First-principles data

At the r²SCAN level, Ba5Sr3Ca2Zn2 in I4mm (I4mm order with 47% unlike pairs) shows an E_form of -0.06 eV per atom.

At the evGW@r²SCAN level, monoclinic YScCu₂Te₄ in P2/m shows a calculated direct gap Eg,dir of 1.601 eV and a median energy of optical transitions of 4.385 eV.

At the HSE level, Co6PtNi in C2/m (+2.4% uniaxial strain along [100], other dimensions held) shows a total magnetic moment per atom of 1.63 μB/atom.

According to DD-RSH-CAM, chalcopyrite MgGeP₂ (at 4.5 GPa) has a calculated electronic band gap of 1.94 eV. Experimentally, MgGeP2 (sphalerite, F-43m) at ambient pressure has a band gap of 2.0 eV.

At the mBEEF level, monoclinic PtPd₃P in C2/m shows an E_form of -0.43 eV per atom.

At the r²SCAN level, rhombohedral Hf₂Zr₂N₃ in R3m (-0.8% uniaxial strain along [0001]) shows an average transverse strain of 0.203 %.

At the GGA-PBEsol level, trigonal Sr₃Al₃Si₂SbO₁₄ in P321 (+1.5% biaxial strain in the (0001) plane) shows a volume per atom of 12.9 Å³/atom.

At the PBEsol+DMFT level, tetragonal NiCo₅Al₄ in P4/mmm (at 5 GPa) shows a largest long-lived d-shell local moment in the paramagnetic state of 0.444 μ_B, a largest unscreened (instantaneous) d-shell local moment of 1.436 μ_B and a quasiparticle mass renormalisation of 1.834.

According to evGW0@PBEsol, orthorhombic InAl₃P₄ in Amm2 (+1% biaxial strain in the (100) plane) has a calculated electronic band gap of 1.95 eV.

At the GGA-PBEsol level, orthorhombic ZnIn₅ in Cmmm shows a volume per atom of 23.7 Å³/atom.

According to r²SCAN, monoclinic Sc₂Cu₆Ge in C2/m (at 6 GPa) has a DOS near EF (about ±0.2 eV) of 0.474 states/eV per atom.

At the PET-OMat-S (machine-learned potential) level, triclinic As₃SeS₂Cl₃ in P1 (P1 order with 53% unlike pairs) (remark: doubtful: it includes the strain energy of another functional's geometry) shows an E_form of -0.43 eV per atom.

According to HSE06+D3, triclinic C₈H₂₀Cu₂I₂N₄S₄ in P1̄ has a calculated direct gap Eg,dir of 3.329 eV.

At the HSE level, rhombohedral Ga₆AlP₆As in R3m (at 4 GPa) shows a calculated electronic band gap of 1.92 eV.

According to GGA-PBEsol, cubic FeAu₇ in Fm3̄m has a calculated density of 17.70 g/cm^3, a nearest-neighbor distance averaged over all atoms of 2.876 Å, an a-axis lattice constant of 8.136 Å and a ⟨d⟩ from the Au site to its 12 NNs of 2.876 Å.

According to GGA-PBEsol, hexagonal ZnTe in P6₄22 has a direction-averaged hole mass mh (harmonic mean) of 0.106 mₑ. As measured, ZnTe (F-43m) has a hole mass of 0.6 m_e (300 K).

At the mBJ level, ZrSiO4 in Cmmm shows a direction-averaged hole mass mh (harmonic mean) of 2.031 mₑ.

At the optB88-vdW level, rhombohedral Ge₂STe in R3m (+0.75% biaxial strain in the (0001) plane) shows a min. optical phonon freq. at Γ (imag. as negative) of 58.16 1/cm.

According to MVS, cubic Np₃Se₄ in I4̄3d (+2.4% uniaxial strain along [001]) has a calculated electronic band gap of 0.00 eV.

At the SevenNet-l3i5 (machine-learned potential) level, tetragonal Ta₂Mo₅ in I4/mmm shows an elastic tensor component C44 of 45.23 GPa, a ν (Hill average) of 0.409, a longitudinal wave velocity of the polycrystalline aggregate of 5.074 km/s, a polycrystalline transverse sound velocity of 1.992 km/s and a Debye temperature from elastic constants of 264.2 K.

At the HSE level, LaPtGaN in P4/nmm (+2.4% uniaxial strain along [100]) shows a calculated electronic band gap of 0.00 eV.

At the GGA-PBEsol level, Mg2AsP7 in P1 (-1% uniaxial strain along [001]) (remark: doubtful: the gap is so narrow that the bands may be inverted) shows an average electron effective mass of 0.36 mₑ.

According to RS-DDH, orthorhombic BaSr₃O₈ in Fmmm (-3% uniaxial strain along [001], other dimensions held) has a calculated electronic band gap of 5.36 eV.

According to r²SCAN, CuGaTi2O6 in R3 has a calculated direct gap Eg,dir of 1.105 eV.